DFT results

calcium stannate (001) (Pnma)/barium stannate (110) (Pm$\bar{3}$m) interface / r2SCAN+rVV10 / interfacial work of separation: 3.12 J/m^2 / shortest film–substrate distance: 2.04 Å / dipole-induced potential shift at the interface: -0.0253 eV
In2Se3-tet/MgPSe$_{3}$ van der Waals heterostructure / r2SCAN+rVV10 with HSE06 band edges (remark: this method failed a lab check: barrier for holes) / valence-band offset (MgPSe$_{3}$ minus In$_{2}$Se$_{3}$-tet): -1.10 eV
sodium fluoride (100) (Fm$\bar{3}$m) on Zr$_{3}$GeO$_{8}$(001) (I$\bar{4}$2m) / r2SCAN+rVV10 with HSE06 band edges / valence-band offset (NaF minus Zr$_{3}$GeO$_{8}$): -1.45 eV / conduction-band offset (NaF minus Zr$_{3}$GeO$_{8}$): 1.67 eV
zinc oxide (11$\bar{2}$0) (P6$_{3}$mc)/strontium molybdate (001) (I4$_{1}$/a) interface / r2SCAN+rVV10 / interfacial work of separation: 1.31 J/m^2 / shortest film–substrate distance: 2.02 Å / dipole-induced potential shift at the interface: 0.357 eV
SiC$_{2}$N$_{4}$(100) (Pn$\bar{3}$m) on yttrium fluoride (010) (Pnma) / r2SCAN+rVV10 with HSE06 band edges / valence-band offset (SiC$_{2}$N$_{4}$ minus YF$_{3}$): 3.97 eV / conduction-band offset (SiC$_{2}$N$_{4}$ minus YF$_{3}$): -0.785 eV
TaAu [P4/mmm] / r²SCAN / B$_{0}$: 213 GPa
P-3m1 TiSe2(0001) on P63/mmc PdTe(10-11) / r2SCAN+rVV10 / interfacial work of separation: 0.621 J/m^2 / shortest film–substrate distance: 2.53 Å / V$_{CPD}$: 0.446 eV
lithium(110) (Im$\bar{3}$m)/AlGa$_{3}$N$_{4}$(010) (Cm) [wurtzite (11-20)] interface / r2SCAN+rVV10 / shortest film–substrate distance: 1.88 Å / dipole-induced potential shift at the interface: -0.982 eV